Computed values

Calculations on CuAu-ordered GaAlAs2 [P-4m2] (+2% biaxial strain in the (001) plane) with HSE06@PBE yield a calculated smallest valence-to-conduction band gap at the same k-point of 1.262 eV.

With PBE+D3(BJ), we obtain for Al5As2Sb3 [I-4m2] (+1% biaxial strain in the (001) plane) a calculated smallest valence-to-conduction band gap at the same k-point of 0.905 eV.

Calculations on rhombohedral ordered ZnS0.5Se0.5 [R3m] with DFT (PBEsol) yield a calculated smallest valence-to-conduction band gap at the same k-point of 1.415 eV.

Calculations on monoclinic ordered Mg0.6Zn0.4O [C2/m] (+1.6% (001) biaxial strain) with GLLB-SC yield a calculated smallest valence-to-conduction band gap at the same k-point of 4.834 eV.

With HSE06@PBE, we obtain for cubic SnZrSrBaO6 [F-43m] a calculated smallest valence-to-conduction band gap at the same k-point of 6.154 eV.

With PBE+D3, we obtain for tetragonal BiBaS2F [P4/nmm] (remark: doubtful: the k-points may have missed a band edge, or a crossing of bands) a calculated smallest valence-to-conduction band gap at the same k-point of 0.942 eV.

Calculations on cubic TaTl3Se4 [I-43m] with HSEsol yield a calculated smallest valence-to-conduction band gap at the same k-point of 2.883 eV.

Calculations on rock-salt RbCl with HSE06 hybrid DFT yield a calculated smallest valence-to-conduction band gap at the same k-point of 6.269 eV. Experimentally, it has a band gap of 8.2 eV (NaCl type).